{"formula": "YGaAl2N4", "sg": "P-42m", "case": "on the lattice of InGaAl2N4", "xc": "PBEsol", "hole mass (harmonic mean over directions) [m_e]": 1.865}